formula; case; method; remark; mobile cation height relative to the layer center, up positive [Å]
CuInP2S6-type AgSbP2Se6 monolayer; relaxed from a polar start, dipole pointing down; GGA-PBEsol; the same calculation in r2SCAN+rVV10 missed its lab check; 0.512